Simulation summary

NaSr2AsCl2 [#187] by DFT-PBEsol -> calculated bandgap 0.15 eV
NiW [#123] by DFT-PBE -> mean atomic volume 13.4 Å3/atom
PtPdSi [#216], +1.5% uniaxial strain parallel to [001] by DFT-PBE -> density ρ 11.61 g cm⁻³, avg. NN distance r_NN 2.483 Å, min. Pd–1NN distance 2.483 Å, longest Pd bond length in the first coordination shell 2.483 Å, ⟨ε_⊥⟩ -0.878 %
CaBe2Ge2-type LaIr2Si2, +2% strain along [001], no Poisson relaxation by DFT-PBEsol -> E(ε) − E(0) 5.304 meV per atom, uniaxial stress (tension positive) 5.005 GPa
TaRe [#65] by DFT (LDA) -> lowest optical phonon frequency at Γ (imaginary shown as negative) 140.6 cm^-1
CaPbTi2O5S [Amm2] by SevenNet-l3i5 (machine-learned potential) -> mean atomic volume 15.2 Å3/atom
CoBC [#187] by DFT-PBE -> total magnetic moment per atom 0.56 μ_B/atom
ScHg3C [#221] by DFT (LDA) -> K_0 87 GPa